Within r²SCAN, Ga4Pt3PdSr2 (P-4m2, tetragonal) is found to have a DOS(EF) of 0.46 per eV per atom.
PdNi2Nb8Sb4 (I-42m, tetragonal) was studied in r²SCAN, where its interband part of Im ε(ω) at a photon energy of 3 eV equals 18 and its interband part of Im ε(ω) at a photon energy of 5 eV equals 12.
In3AuPd5 (P6_3/mcm, hexagonal) was studied in r²SCAN, where its volume-normalized absorption cross section of a small nanosphere in water (400–700 nm) equals 28 μm²/μm³ and its volume-normalized absorption cross section of a small nanosphere in water (700–1350 nm) equals 4.4 μm²/μm³.
Within r²SCAN, SnAg2Pd3 (Cmmm, orthorhombic) is found to have a real permittivity ε′ at 633 nm of -6.1 and a dielectric loss factor ε″ at 633 nm wavelength of 15.
RhMoZr6 (I4/mmm, tetragonal) was studied in r²SCAN, where its mean Bader effective charge QB of Zr equals 0.52 e, its mean Bader effective charge QB of Mo equals -1.21 e and its mean Bader effective charge QB of Rh equals -1.88 e.
Ho3PmLi4Te8 (R-3m, rhombohedral) was studied in r2SCAN+rVV10, where its volume equals 28.5 Å^3/atom.
Within r2SCAN+rVV10, NpSr2Na3S6 (C2/m, monoclinic) is found to have a convex hull distance ΔE_hull of 38 meV atom⁻¹, a cohesion energy of 4.37 eV per atom, a ρ of 3.86 g/cm³ and a SOC-corrected formation energy of -1.828 eV per atom.
Within r2SCAN+rVV10, C14H12N4O4 (P-1) is found to have a mean C Bader volume of 8.7 Å³, a mean H Bader volume of 5.5 Å³, a mean O Bader volume of 15.4 Å³ and a mean N Bader volume of 16.6 Å³.